Relaxed structures from a DFT study of the aqueous cleavage of the Ge-H bond of GeH3-H by water (helped by H3PO4); 3 further explicit waters

They can include metastable forms and fragments. Learned potentials proposed many of the starting structures.

The products' complex (1 Ge, 15 H, 8 O and 1 P atoms, singlet), relaxed in B3LYP-D4 in a continuum of water:
25
pbc="F F F"
Ge -0.525 1.018 -2.514
H 2.519 2.434 0.542
O 0.757 1.137 3.57
O 1.184 -0.949 0.231
P -0.043 -1.372 1.127
O 0.363 -1.403 2.555
O -1.223 -0.389 0.788
O -0.562 -2.771 0.649
O -0.689 2.05 1.449
O -0.934 -2.842 -1.909
O 0.482 -0.517 -2.253
H -0.318 1.408 -3.982
H -1.949 0.564 -2.189
H 0.018 2.058 -1.528
H 0.639 0.191 3.311
H 0.306 1.225 4.424
H 0.963 -0.774 -0.741
H 2.102 2.19 -0.046
H -1.038 0.593 1.006
H -0.071 2.424 0.8
H -0.138 1.852 2.251
H -1.859 -2.698 -2.163
H -0.461 -2.011 -2.161
H -0.758 -2.841 -0.352
H 1.233 -0.576 -2.866

The reactants' complex (1 Ge, 15 H, 8 O and 1 P atoms, singlet), relaxed in B3LYP-D4 in a continuum of water:
25
pbc="F F F"
Ge -0.078 3.391 0.657
H -1.416 2.834 0.143
O 0.179 0.797 -2.385
O -1.185 -0.058 1.595
P 0.145 -0.668 2.174
O 0.123 -2.221 1.891
O 1.354 -0.06 1.366
O 0.268 -0.382 3.617
O -0.322 -2.743 -0.651
O 1.77 -1.029 -1.035
O -1.724 -0.435 -0.936
H 1.072 2.832 -0.199
H 0.127 2.985 2.125
H -0.089 4.927 0.546
H 0.361 1.681 -2.03
H 0.879 0.223 -1.998
H -1.385 -0.186 0.611
H -0.058 -2.498 0.938
H 1.534 -0.425 0.442
H -1 -2.063 -0.884
H -0.641 -3.596 -0.983
H 2.662 -1.355 -1.231
H 1.174 -1.814 -1.041
H -1.117 0.099 -1.519
H -2.631 -0.235 -1.214
